Ca₂Th₃BAs₃ (space group P6₃/mcm, hexagonal), spin-orbit: if heavy by the Boltzmann equation for a metal (on r²SCAN's electron-phonon coupling, with PBEsol's spin-orbit correction) → phonon-limited resistivity at 300 K 164.57 μΩ cm, phonon-limited resistivity at 300 K along the best direction in r2SCAN, with any correction for spin-orbit coupling 102.52 μΩ cm, ratio of the highest to the lowest resistivity by direction in r2SCAN, with any correction for spin-orbit coupling 2.30, mean free path of electrons at 300 K 2.2 nm, Drude lifetime of the electrons at 300 K in r2SCAN, with any correction for spin-orbit coupling 8.4 fs, resistivity at 300 K of a square wire 8 nm wide in r2SCAN, with any correction for spin-orbit coupling 120.9 μΩ cm
TiBeB (space group P6₃/mmc, hexagonal), spin-orbit: if heavy by phonons alone in r²SCAN, at 300 K → phonon-limited resistivity at 300 K 14.04 μΩ cm, mean free path of electrons at 300 K in r2SCAN, with any correction for spin-orbit coupling 6.7 nm